First-principles data

Within RPBE, Pd diffusion along the Σ7(321)[-111] STGB in fcc Au (remark: the same calculation in r2SCAN missed its lab check; may depend on the cell's width) is found to have a Pd_Au–V_Au pair migration barrier along [1-45] of 0.60 eV and a palladium interstitial or interstitialcy migration barrier in the [-111] direction of 0.53 eV.